compound; space group; method; remark; result
Y3Mg3N; Fd-3m; r2SCAN; -; "density 3.73 g/cm³; energy above competing phases 61 meV/atom; cohesive energy 3.76 eV/atom; states at Fermi level 0.49 per eV per atom"
YPt2Zn9; I41/amd, tetragonal; r2SCAN; -; net magnetic moment 0.00 μB/atom
(10-11) WC-type VN surface; -; the study of a molecule's splitting in DFT (r2SCAN, on a path from the gas that only a learned potential relaxed); on the first side of (10−11); barrier to splitting gaseous H2 in r2SCAN 0 eV
KLiZnS2; I-4m2, tetragonal; r2SCAN; -; "density 2.84 g/cm³; energy above competing phases -30 meV/atom; cohesive energy 3.28 eV/atom"